compound  system  theory  remark  ionization energy (IE) on the side nearer the dopant atoms [eV]  ionization potential on the side away from the dopants [eV]  electron affinity Eea of the film face nearer the dopant atoms [eV]  electron affinity (E_vac − EC), far face [eV]  calculated bandgap (counting any surface states) [eV]
substrate-free HfO2 film 6 cation layers thick, cut parallel to the (111) plane of the monoclinic P21/c crystal  bare, doped with 2 N for O and 1 O vacancy per 49 Å² cell, dopants in the outermost cation layer  one-shot HSE06 on r2SCAN+rVV10 orbitals and geometries  not checked against measurements; the k-mesh can miss a band edge  6.75  7.47  1.98  2.69  4.8